Simulation summary

Q: What does r2SCAN+rVV10//rev-vdW-DF2 give for the reaction 3 MoO2Cl2(g) + 4 CO(g) → Mo(s) + 2 MoOCl3(g) + 4 CO2(g) (remark: this method missed its lab check, putting depositions too far uphill)?
A: The electronic reaction energy is -2.97 eV, the reaction free energy with each gas at 1 bar (200 °C) is -1.87 eV, the reaction free energy with each gas at 1 bar (300 °C) is -1.69 eV and the reaction free energy with each gas at 1 bar (400 °C) is -1.52 eV.

Task: estimate the RPBE//rev-vdW-DF2 result for the reaction Ru(C6H6)(tmm)(g) + 4 (CH3)2NNH2(g) → Ru(s) + C6H6(g) + 4 CH3NCH2(g) + 4 HCN(g) + 7 H2(g) (tmm: trimethylenemethane) (remark: this method missed its lab check, putting depositions too far uphill).
Answer: electronic reaction energy 4.03 eV, reaction free energy with each gas at 1 bar (200 °C) -5.56 eV, reaction free energy with each gas at 1 bar (300 °C) -7.14 eV and reaction free energy with each gas at 1 bar (400 °C) -8.75 eV

Q: What does rev-vdW-DF2 give for the reaction TaCp(CO)4(g) + 9/2 [Al(CH3)2Cl]2(g) + 5 H2(g) → Al3Ta(s) + 6 Al(CH3)3(g) + CpH(g) + 4 CO(g) + 9 HCl(g) (remark: this method missed its lab check, putting depositions too far uphill)?
A: The electronic reaction energy is 19.29 eV, the reaction free energy with each gas at 1 bar (200 °C) is 11.59 eV, the reaction free energy with each gas at 1 bar (300 °C) is 10.08 eV and the reaction free energy with each gas at 1 bar (400 °C) is 8.61 eV.

Q: What does RPBE//rev-vdW-DF2 give for the reaction Nb(CH3O)5(g) + Si2H6(g) → NbSi2(s) + 5 CO(g) + 21/2 H2(g) (remark: this method missed its lab check, putting depositions too far uphill)?
A: The electronic reaction energy is 8.11 eV, the reaction free energy with each gas at 1 bar (200 °C) is -1.89 eV, the reaction free energy with each gas at 1 bar (300 °C) is -3.57 eV and the reaction free energy with each gas at 1 bar (400 °C) is -5.25 eV.

Q: What does RPBE//rev-vdW-DF2 give for the reaction Ni(tmeda)Cl2(g) + 5/2 AlH(CH3)2(g) → NiAl(s) + 5/6 Al(CH3)3(g) + 2/3 AlCl3(g) + tmeda(g) + 5/2 CH4(g) (tmeda: tetramethylethylenediamine) (remark: this method missed its lab check, putting depositions too far uphill)?
A: The electronic reaction energy is -5.66 eV, the reaction free energy with each gas at 1 bar (200 °C) is -6.16 eV, the reaction free energy with each gas at 1 bar (300 °C) is -6.30 eV and the reaction free energy with each gas at 1 bar (400 °C) is -6.42 eV.

Q: What does RPBE//rev-vdW-DF2 give for the reaction Ir(cod)Cp(g) + 5/4 CH3CH(CH3)OH(g) → Ir(s) + 13/8 cod(g) + 5/4 CH3C(CH2)OH(g) (cod: 1,5-cyclooctadiene) (remark: this method missed its lab check, putting depositions too far uphill)?
A: The electronic reaction energy is 0.34 eV, the reaction free energy with each gas at 1 bar (200 °C) is -0.29 eV, the reaction free energy with each gas at 1 bar (300 °C) is -0.42 eV and the reaction free energy with each gas at 1 bar (400 °C) is -0.55 eV.

Q: What does r2SCAN+rVV10//rev-vdW-DF2 give for the reaction Rh(CH2CHCH2)(CO)2(g) + 1/2 CH3OH(g) → Rh(s) + CH3CHCH2(g) + 1/2 HCHO(g) + 2 CO(g) (remark: this method missed its lab check, putting depositions too far uphill)?
A: The electronic reaction energy is 1.36 eV, the reaction free energy with each gas at 1 bar (200 °C) is -0.14 eV, the reaction free energy with each gas at 1 bar (300 °C) is -0.42 eV and the reaction free energy with each gas at 1 bar (400 °C) is -0.69 eV.

Task: estimate the r2SCAN+rVV10//rev-vdW-DF2 result for the reaction Al(CH3CH(CH2)CH3)3(g) + Ti(N(CH3)2)3Cp(g) → TiAl(s) + 5 CH3C(CH2)CH3(g) + 3 HCN(g) + 7/2 H2(g) (remark: this method missed its lab check, putting depositions too far uphill).
Answer: electronic reaction energy 8.92 eV, reaction free energy with each gas at 1 bar (200 °C) 0.94 eV, reaction free energy with each gas at 1 bar (300 °C) -0.48 eV and reaction free energy with each gas at 1 bar (400 °C) -1.90 eV

Q: What does r2SCAN+rVV10//rev-vdW-DF2 give for the reaction 4 Al3Ti(s) + TiCpCl3(g) → 5 TiC(s) + 11 Al(s) + 1/2 [AlCl3]2(g) + 5/2 H2(g) (remark: this method missed its lab check, putting depositions too far uphill)?
A: The electronic reaction energy is -2.78 eV, the reaction free energy with each gas at 1 bar (200 °C) is -4.62 eV, the reaction free energy with each gas at 1 bar (300 °C) is -4.87 eV and the reaction free energy with each gas at 1 bar (400 °C) is -5.12 eV.

Q: What does optB88-vdW//rev-vdW-DF2 give for the reaction MoO2Cl2(g) + 5/2 Si2H6(g) → MoSi2(s) + SiCl2(g) + 2 SiO(g) + 15/2 H2(g) (remark: this method missed its lab check, putting depositions too far uphill)?
A: The electronic reaction energy is 1.34 eV, the reaction free energy with each gas at 1 bar (200 °C) is -2.81 eV, the reaction free energy with each gas at 1 bar (300 °C) is -3.59 eV and the reaction free energy with each gas at 1 bar (400 °C) is -4.38 eV.

Task: estimate the r2SCAN+rVV10//rev-vdW-DF2 result for the reaction NH3(g) → 3/2 H2(g) + 1/2 N2(g) (remark: not checked against measurements).
Answer: electronic reaction energy 0.99 eV, reaction free energy with each gas at 1 bar (200 °C) 0.14 eV, reaction free energy with each gas at 1 bar (300 °C) 0.03 eV and reaction free energy with each gas at 1 bar (400 °C) -0.09 eV

Q: What does optB88-vdW//rev-vdW-DF2 give for the reaction Ru(Me-amd)2(CO)2(g) + SiH3CH3(g) → RuSi(s) + 2 CH3NCCH2(g) + 2 HCN(g) + 2 CO(g) + 4 H2(g) + CH4(g) (Me-amd: N,N'-dimethylacetamidinate) (remark: this method missed its lab check, putting depositions too far uphill)?
A: The electronic reaction energy is 7.44 eV, the reaction free energy with each gas at 1 bar (200 °C) is 0.37 eV, the reaction free energy with each gas at 1 bar (300 °C) is -0.88 eV and the reaction free energy with each gas at 1 bar (400 °C) is -2.13 eV.

Task: estimate the optB88-vdW//rev-vdW-DF2 result for the reaction Ni(CH2CHCH2)Cp(g) + SiH4(g) → NiSi(s) + 8/5 CpH(g) + 11/5 H2(g) (remark: this method missed its lab check, putting depositions too far uphill).
Answer: electronic reaction energy -1.28 eV, reaction free energy with each gas at 1 bar (200 °C) -2.37 eV, reaction free energy with each gas at 1 bar (300 °C) -2.57 eV and reaction free energy with each gas at 1 bar (400 °C) -2.78 eV

Task: estimate the r2SCAN+rVV10//rev-vdW-DF2 result for the reaction 2 Ni(iPr-dad)2(g) + 2 SiHCl3(g) → Ni2Si(s) + 2 iPr-dad(g) + SiCl4(g) + 2 CH3CHCH2(g) + 2 CH2CCH2(g) + 4 HCN(g) + 4 H2(g) + 2 HCl(g) (iPr-dad: 1,4-diisopropyl-1,4-diazabutadiene) (remark: this method missed its lab check, putting depositions too far uphill).
Answer: electronic reaction energy 14.09 eV, reaction free energy with each gas at 1 bar (200 °C) 2.43 eV, reaction free energy with each gas at 1 bar (300 °C) 0.35 eV and reaction free energy with each gas at 1 bar (400 °C) -1.73 eV

Task: estimate the r2SCAN+rVV10//rev-vdW-DF2 result for the reaction 2 Ir(CH2CHCH2)(CO)3(g) + 11 AlH3(N(CH3)3)(g) → Ir2Al9(s) + 2 AlH2(CH2CHCH2)(g) + 11 N(CH3)3(g) + 6 CO(g) + 29/2 H2(g) (remark: this method missed its lab check, putting depositions too far uphill).
Answer: electronic reaction energy 0.15 eV, reaction free energy with each gas at 1 bar (200 °C) -13.18 eV, reaction free energy with each gas at 1 bar (300 °C) -15.73 eV and reaction free energy with each gas at 1 bar (400 °C) -18.29 eV

Q: What does rev-vdW-DF2 give for the reaction 3 MoI4(g) + 7 SiHCl3(g) + H2(g) → Mo3Si(s) + 6 SiCl2I2(g) + 9 HCl(g) (remark: this method missed its lab check, putting depositions too far uphill)?
A: The electronic reaction energy is 1.12 eV, the reaction free energy with each gas at 1 bar (200 °C) is -1.17 eV, the reaction free energy with each gas at 1 bar (300 °C) is -1.63 eV and the reaction free energy with each gas at 1 bar (400 °C) is -2.07 eV.